Computed values

r2SCAN molecular dynamics gives the recoil ejection of HfF from the surface of initially bare monoclinic HfO2(-111), then modified (O replaced by 2 F: 0.8 per nm²) (kick along the outward normal to the group HfF as a whole with ligands that it shared with its neighbours, which has 5 Hf-O, 1 Hf-F and 1 F-Hf bonds to the surface and whose Hf lies 1.23 Å below the highest atom, 1.31 nm² cell at 0 K, one trajectory after a recoil of 19.28 eV) (remark: may be off, as the trajectory didn't conserve energy well) a kinetic energy of HfF along the surface normal at t = 146.69 fs of 1.94 eV, a kinetic energy of HfF along the surface normal at t = 186.24 fs of 1.62 eV, a kinetic energy of HfF along the surface normal at t = 226.66 fs of 1.19 eV, a kinetic energy of HfF along the surface normal at t = 275.3 fs of 1.07 eV and a kinetic energy of HfF along the surface normal at t = 327.47 fs of 1.05 eV.